DFT results

r2SCAN+rVV10 run on Rb3AlC8Cl6 (space group P1) finished: formation energy = -1.18 eV/atom
r2SCAN+rVV10 run on ScICl₃ (space group C2/m, no. 12) finished: density = 2.75 g/cm³, energy above competing phases = 53 meV/atom, cohesive energy = 3.88 eV/atom
r2SCAN run on GdTa₃C₄ (space group R3̄m, no. 166) finished: density = 12.76 g/cm³, energy above competing phases = -8 meV/atom, cohesive energy = 7.92 eV/atom, states at Fermi level = 0.23 per eV per atom
r2SCAN+U fit to orders, Monte Carlo run on TlCrCl₃ (space group C222₁, no. 20), transition: Néel finished: Néel temperature by the fit to orders = 146 K